Calculated properties

DFT-r2SCAN run on low-density amorphous InGaZnO₄ (5.24 g/cm³), H atom (neighbours Ga at 1.63 Å (which has 3 O), Zn at 1.76 Å (3 O); nearest O at 2.65 and 2.70 Å) at an O vacancy holding one H (charge -1; as H on metal; the missing O was bonded to 1 In, 1 Ga and 1 Zn; nearest metals Zn at 1.6 Å, Ga at 2.1 Å, In at 2.7 Å, In at 3.6 Å and In at 3.7 Å) (remark: such values missed their lab check, which had only other elements; a learned potential made the glass; metals trap two of the electrons, and in HSE06 such forms are almost never as stable as charge +1; includes a lasting rearrangement of the glass) finished: ²H NMR quadrupolar coupling parameter C_Q = 0.094 MHz, electric field gradient asymmetry parameter = 0.03